compound, case, theory, remark, result
CH3C(O)NC* + O* -> CH2C(O)NC* + OH* on Ru (10-15), -, optB88-vdW//rev-vdW-DF2, not checked against measurements, ΔE_rxn (species adsorbed separately) 0.20 eV
second transition state in the aqueous cleavage of the Si-H bond of Si(SiH3)(NH2)(OH)-H (a cluster model of silicon with nitrogen) by OH⁻, "3 further explicit waters, etchant at 1 mol/L, associative path; at this point: Si-H breaks and 2 H transfers", ωB97M-V/SMD//B3LYP-D4, -, Wiberg index of the scissile Si–H bond to the leaving group 0.15; IAO charge on the central Si atom 1.44 e; IAO partial charge of the leaving hydrogen atom -0.47 e